First-principles data

compound & space group & system & method & electron affinity [eV] \\
\hline
Ba$_2$InAlO$_5$ & P6$_3$/mmc, No. 194 & (0001) slab, outermost layer BaO, subsurface Al, from the bulk band edges & DFT-HSE06 & 1.98 \\
BaLa2NiO5 & Immm & (010) surface, ending in 2 O over BaLa2NiO, from the bulk band edges & DFT-HSE06 & 2.27 \\
ordered CuInSe$_{0.5}$S$_{1.5}$ & C2, No. 5 & (20$\bar{1}$) slab, outermost layer Cu, subsurface Se, from the bulk band edges & DFT-r2SCAN & 4.82 \\
Y$_2$ScCrS$_6$ & P2$_1$/c, No. 14 & (010) slab, outermost layer S, subsurface S and Y, from the bulk band edges & DFT-HSE06 & 4.30 \\
NaGaCr2O8 & C2/m & (001) surface, ending in half a plane of Na over O, from the bulk band edges & DFT-HSE06 & 3.60 \\
Gd$_4$Al$_4$O$_{11}$ & Pm, No. 6 & (100) slab, outermost layer 2 O, subsurface Gd$_2$Al$_2$, from the bulk band edges & DFT-HSE06 & 1.42 \\
CaCN$_2$ & Pnma, No. 62 & (011) slab, outermost layer N, subsurface CaC, from the bulk band edges & DFT-HSE06 & 0.32 \\
xenotime YPO$_4$ & I4$_1$/amd, No. 141 & (110) slab, outermost layer 2 O, subsurface YP, from the bulk band edges & DFT-r2SCAN & 1.54 \\
CaV$_2$O$_6$ & C2/m, No. 12 & (20$\bar{1}$) slab, outermost layer O, subsurface V, from the bulk band edges & DFT-HSE06 & 5.21 \\
SbB2O4F & P32 & (11-20) surface, ending in F (out of OF) over B (out of SbB2), O, Sb, half a plane of O and O, from the bulk band edges & DFT-r2SCAN & 2.63 \\
Mg2Ni3O8 & C2/m & (100) surface, ending in Mg over 4 O, from the bulk band edges & DFT-HSE06 & 7.44 \\
Na$_2$Te$_2$O$_5$ & C2/c, No. 15 & (100) slab, outermost layer O, subsurface NaO, from the bulk band edges & DFT-HSE06 & 2.08 \\